DFT results

Zr$_7$C$_3$N$_4$ (C2/m, No. 12) by HISS => density of states within about 0.4 eV of the Fermi level 0.204 states/eV per atom
NiSi2 (I4/mmm), Co substituting for Ni, under -0.75% of biaxial strain in the (001) plane, 1 in 8 by LDA => density of states within about 0.4 eV of the Fermi level 0.250 states/eV per atom
Sc2RuAl3 (P63/mmc) by vdW-DF-cx => density of states within about 0.4 eV of the Fermi level 0.638 states/eV per atom
intermetallic Mg$_5$Pd$_6$Sn (P2/m, No. 10) by HSE06 => density of states within about 0.4 eV of the Fermi level 0.317 states/eV per atom
cobalt silver palladium antimonide (Co$_3$AgPd$_2$Sb$_6$) (R$\bar{3}$, No. 148) by GAM => density of states within about 0.4 eV of the Fermi level 0.675 states/eV per atom, energy of mixing from CoPdSb2 and CoAgSb2 in the P-3m1 structure 12.71 meV/atom
intermetallic CaMg$_2$Pt (Pnma, No. 62), neutral Ca-on-Pt antisite defect, 32-site supercell by PBEsol => density of states within about 0.4 eV of the Fermi level 0.512 states/eV per atom
TaW2S6 (Cm) by HSE06+D3(BJ) => density of states within about 0.4 eV of the Fermi level 0.201 states/eV per atom
CaHfCu4Al2 (P-6m2), Mo substituting for Hf, 1 in 4 by PBEsol => density of states within about 0.4 eV of the Fermi level 0.426 states/eV per atom
RhNiCuZn (F-43m), Co substituting for Cu, 1 in 8 by AM05 => density of states within about 0.4 eV of the Fermi level 1.167 states/eV per atom, spin polarisation near the Fermi level -28.93 %, net spin moment of the cell 6.841 μB, largest spin moment on one atom 2.073 μB
intermetallic TaW$_4$Mo (P2$_1$/m, No. 11), Zr-for-Ta substitution, 1 out of 4 by r2SCAN => density of states within about 0.4 eV of the Fermi level 0.405 states/eV per atom
vanadium iron gallium selenide (V$_3$FeGaSe$_8$) (R3m, No. 160) by PBEsol => density of states within about 0.4 eV of the Fermi level 0.474 states/eV per atom, spin polarisation near the Fermi level -16.21 %, largest spin moment on one atom 1.068 μB
strontium lanthanum rhodium nitride (SrLaRh$_2$N$_2$) (P$\bar{4}$m2, No. 115), neutral N self-interstitial, 24-site supercell by LDA => density of states within about 0.4 eV of the Fermi level 0.470 states/eV per atom
intermetallic Ti$_3$Sn (Pm$\bar{3}$m, No. 221) by r2SCAN+rVV10 => density of states within about 0.4 eV of the Fermi level 1.342 states/eV per atom
SrCaIr2Si2 (P4mm) by HISS => density of states within about 0.4 eV of the Fermi level 0.368 states/eV per atom
intermetallic Ag$_7$Al (C2/m, No. 12) by LDA => density of states within about 0.4 eV of the Fermi level 0.288 states/eV per atom
intermetallic Ta$_3$MnRu$_2$ (P4/mmm, No. 123) by HISS => density of states within about 0.4 eV of the Fermi level 0.516 states/eV per atom